Computed values

- VSe2H, neutral H vacancy in a sheet, 48-atom cell: DFT-PBEsol M_tot per cell 1 μB, maximum atom-resolved spin moment 0.245 μB
- potassium hexafluoroiridate(V) in R-3m: SevenNet-0 (machine-learned potential) ΔEf -1.91 eV per atom
- intermetallic LaAu, (001) slab, about 9 Å thick: DFT-HSE06 (remark: doubtful: this k-mesh is coarse for a metal) work function φ 2.85 eV
- Ta2W2S7Te in P3m1, sulfur-site bismuth (site 5 of 7), 1 in 21: DFT (LDA) density of electronic states g(E) within roughly 0.4 eV on either side of the Fermi level 0.327 states/eV per atom
- K3F2Br (100) surface in Immm, 4.3 Å film: SevenNet-0 (machine-learned potential) surface energy σ 0.23 J m-2
- Rb2RhCo2S4 in Fmmm, Ir substituting for Co, 1 in 8: r2SCAN+rVV10 M_tot per cell 12 μB, maximum atom-resolved spin moment 1.253 μB
- TiS2I2, sulfur-site chlorine (site 1 of 2) in a sheet, 1 in 12: HSE12 (remark: doubtful: the run may have ended in a false, metastable or unconverged electronic or spin state) calculated largest Eg near the Fermi energy 2.175 eV, calculated HOMO-LUMO energy gap ΔEHL 2.175 eV, maximum atom-resolved spin moment 0.485 μB
- palladium indium antimonide Pd6InSb in P4/mmm, neutral palladium vacancy defect (site 2 of 2), 32-atom cell: DFT-r2SCAN average outward displacement of the defect's nearest neighbors -0.035 Å, maximum change in position of a host atom 0.123 Å
- intermetallic SrLa2Ag6 in P6/mmm: DFT-r2SCAN calculated density 7.370 g/cm3, average nearest-neighbor distance 2.951 Å, cell parameter a 8.289 Å, c-axis lattice parameter 3.835 Å, average distance between Ag and its 3 nearest neighbours 2.763 Å
- Au2AlGaS4 in I222: revTPSS direction-averaged hole mass mh (harmonic mean) 0.280 m_0
- ruthenium arsenide RuAs3 in P-1, (001) surface plane, 11.6 Å film: DFT-r2SCAN average nearest-neighbor distance 2.394 Å, film thickness measured between the outermost atomic centers 11.01 Å, shortest interatomic distance 2.335 Å
- intermetallic TiAuZn2 in Fm-3m: DFT-PBEsol atomic volume 14.8 Å³ per atom
- bismuth metasilicate in Cmc21, bismuth-site titanium, 1 in 8: DFT-r2SCAN calculated HOMO-LUMO energy gap ΔEHL 0.831 eV
- uranium disilicide in I41/amd: DFT-HSE06 density of electronic states g(E) within roughly 0.2 eV on either side of the Fermi level 0.660 states/eV per atom
- strontium oxide SrO3 in Aea2, (100) surface plane, 11.7 Å film: PET-OMAD-S (machine-learned potential) surface energy σ 0.49 J m-2
- Nb4B2SnS in P-6m2: r2SCAN+SOC calculated bandgap 0.00 eV
- tungsten ditelluride in P-6m2, two-dimensional (2D) nanosheet, 1 layer: r2SCAN+rVV10 cleavage energy 0.33 J m-2
- ordered HgSe0.5Te0.5 (100) surface in Pmn21, 6.7 Å film: HSE12 valence band maximum below the vacuum level 5.70 eV
- CaAuAs in P63mc: PET-OMAD-S (machine-learned potential) ΔEf -0.88 eV per atom
- Y2PTe in P63/mmc, yttrium-site scandium, 1 in 16: OFR2 density of electronic states g(E) within roughly 0.4 eV on either side of the Fermi level 0.392 states/eV per atom
- intermetallic Nb6Co5Rh in C2/m: DFT-r2SCAN atomic volume 14.2 Å³ per atom
- MgYPt2Si2 in P-3m1, (11-20) surface, 6.3 Å film: r2SCAN+SOC surface energy σ 1.57 J m-2
- P, Te substituting for P in a sheet, 1 in 48: DFT-r2SCAN (remark: doubtful) work function φ 4.45 eV
- melilite-type Ba2CoGe2O7, neutral cobalt antisite on the germanium site, 24-atom cell: DFT-r2SCAN M_tot per cell 11 μB, maximum atom-resolved spin moment 2.812 μB
- TaSe3 in P21/m, Y substituting for Ta (site 2 of 2), 1 in 8: r2SCAN+rVV10 substitution energy E_sub -1.27 eV
- Mg2Rh2Al in P4/mbm, (100) surface, 12.6 Å film: SevenNet-l3i5 (machine-learned potential) surface energy σ 1.62 J m-2
- ordered Cd0.25Zn0.75O in Pm, neutral zinc vacancy defect (site 2 of 6), 32-atom cell, from the pure elements: SOGGA (remark: doubtful: it includes the strain energy of another functional's geometry) defect formation energy 5.27 eV
- HgGa4P4Se in R3m: DFT-HSE06 calculated bandgap 1.64 eV
- intermetallic HfAu2Al (10-10) surface in P63/mmc, 3.8 Å film: DFT-PBEsol calculated bandgap 0.00 eV
- cesium tetrafluoroarsenate(III) in C2: LMBJ calculated bandgap 6.50 eV
- zinc-blende beryllium polonide (110) surface in F-43m, 12.3 Å film: DFT-HSE06 electron affinity 3.15 eV
- intermetallic Ba3Mg2Zn in P4/mmm: MACE-MPA-0 (machine-learned potential) Hill shear modulus 14.05 GPa, isotropic Young's modulus in the Voigt–Reuss–Hill (VRH) scheme 33.93 GPa, single-crystal elastic constant C11 33.14 GPa, single-crystal elastic constant C12 11.78 GPa, single-crystal elastic constant C13 13.69 GPa, single-crystal elastic constant C33 29.58 GPa